First-principles data

formula & space group & functional & CBM effective mass [m₀] \\
\hline
Cd2Hg2ZnSe5 & Cm & DFT-HSE06 & 0.07 \\
BaGe2F6 & Immm & OFR2 & 1.34 \\
TlBr2I & P63/mmc & DFT (LDA) & 0.68 \\
Rb2LaAgI6 & P-3m1 & vdW-DF3-opt1 & 0.52 \\
indium arsenate & I-4 & TASK & 0.60 \\
Cs2CaTeS & Ima2 & DFT (LDA) & 0.31 \\
Zr2PtS6 & P-3m1 & LAK & 0.67 \\
Mg5Se3Te2 & Imm2 & DFT-r2SCAN & 0.21 \\